| crystal | space group | experiment | functional | theoretical band gap [eV] |
|---|---|---|---|---|
| NaTlBeCl4 | P21/m, No. 11 | - | r2SCAN+rVV10 | 4.77 |
| Sr6PtAu2 | Pnnm, No. 58 | - | DFT (r2SCAN) | 0.00 |
| SrCdIn2Cl6 | P4mm, No. 99 | - | hybrid DFT (HSE06) | 4.13 |
| σ-Ni2P2O7 | P21/c | - | hybrid DFT (HSE06) | 5.44 |
| Ac4N2Te2Se | C2/m, No. 12 | - | hybrid DFT (HSE06) | 1.58 |
| NiAs-type molybdenum mononitride | P63/mmc, No. 194 | MoN (phase not stated): band gap = 0 eV (a metal, no gap) | hybrid DFT (HSE06) | 0.00 |
| MoP2O7 | C2/c, No. 15 | - | hybrid DFT (HSE06) | 1.78 |
| ThTiO4 | I41/amd, No. 141 | - | DFT (r2SCAN) | 4.33 |
| Li2AgPO4 | I-42m, No. 121 | - | hybrid DFT (HSE06) | 3.94 |
| SrNi2Ga2 | P4/nmm, No. 129 | - | DFT (r2SCAN) | 0.00 |
| KLiFe2P2 | P4mm, No. 99 | - | hybrid DFT (HSE06) | 0.56 |
| Ba2InHfO6 | Fm-3m, No. 225 | - | hybrid DFT (HSE06) | 0.00 |
| Zr2NiPtSn2 | Pm, No. 6 | - | hybrid DFT (HSE06) | 0.62 |
| Ca2Os2Ge2C | C2/m, No. 12 | - | hybrid DFT (HSE06) | 0.00 |
| KNb5O13 | Pbcm | - | hybrid DFT (HSE06) | 3.98 |
| SrIr2Al2 | P4/nmm, No. 129 | - | DFT (r2SCAN) | 0.00 |
| C17H16INO2 | P21, No. 4 | - | hybrid DFT (HSE06) | 3.78 |
| C10H18O6 | P21/c, No. 14 | - | hybrid DFT (HSE06) | 6.73 |
| aluminum(III) oxide (Al2O3) | P2/c, No. 13 | Al2O3 (α (corundum), R-3c): band gap = 9.0 eV (approximate value) | hybrid DFT (HSE06) | 6.30 |
| NiMnFeSe3 | P21/m, No. 11 | - | hybrid DFT (HSE06) | 0.00 |
| Na2PbPuF8 | Pmmm | - | hybrid DFT (HSE06) | 2.11 |
| CsBe2UCl8 | R-3, No. 148 | - | hybrid DFT (HSE06) | 3.47 |
| Cs2CePuSe4 | P2/m, No. 10 | - | hybrid DFT (HSE06) | 2.45 |
| CsTlFe2Br8 | P-1, No. 2 | - | hybrid DFT (HSE06) | 2.91 |
| YPd7Au4 | P-1, No. 2 | - | DFT (r2SCAN) | 0.00 |
| K8OI3Br3 | R-3m, No. 166 | - | r2SCAN+rVV10 | 2.34 |
| LiPa3U3S8 | R-3m, No. 166 | - | hybrid DFT (HSE06) | 0.00 |
| TaNbCo2Sn2 | Pm, No. 6 | - | hybrid DFT (HSE06) | 1.48 |
| LaMg2 | P63/mmc, No. 194 | LaMg2 (C15, Fd-3m): band gap = 0 eV (a metal, no gap) | DFT (r2SCAN) | 0.00 |
| VIrAl2 | Fm-3m | - | DFT (r2SCAN) | 0.00 |
| RbKTeO4 | Ama2, No. 40 | - | hybrid DFT (HSE06) | 4.70 |
| BiGa2AlSe6 | C2/c, No. 15 | - | hybrid DFT (HSE06) | 2.17 |